Computed values

We ran r2SCAN+rVV10 on an unsupported (011) nanosheet comprising 8 cationic layers of orthorhombic Pca21-HfO2 (polar c axis, 37 Å² surface cell with 3 H2O adsorbed per face and 1 H⁺ moved from the P+ face to the P− face) (remark: not checked against measurements; some molecules are loosely bound and turn easily; sensitive to the arrangement of H; the k-mesh can miss a band edge) and found that its ionisation energy (polarization's positive face) is 6.50 eV, its ionisation energy (polarization's negative face) is 6.58 eV, its electron affinity (polarization's positive face) is 1.50 eV, its electron affinity (polarization's negative face) is 1.58 eV and its computed band gap (counting any surface states) is 5.0 eV.
We ran r2SCAN+rVV10 on a free-standing (110) film of 6 cation layers cut from tetragonal (P42/nmc) ZrO2 (indexed on a 3.6 × 3.6 × 5.2 Å cell, 2×1 cell, bare, held to its symmetry) (remark: not checked against measurements; keeps its phase only while its symmetry is held; the k-mesh can miss a band edge) and found that its ionisation energy (mean of both faces) is 7.97 eV, its electron affinity (mean of both faces) is 4.03 eV and its computed band gap (counting any surface states) is 3.9 eV.
When a substrate-free Hf0.5Zr0.5O2 film 6 cation layers thick, cut parallel to the (100) plane of the antipolar Pbca crystal (indexing basis (a, b, c) = (10.0, 5.2, 5.1) Å, interleaved Hf and Zr planes, 1×2 surface mesh, both faces bare) is calculated with HSE06 on r2SCAN+rVV10 geometries (remark: this method missed its lab check; the k-mesh can miss a band edge), the ionisation energy (from the bulk band edge, mean of both faces) is 8.59 eV.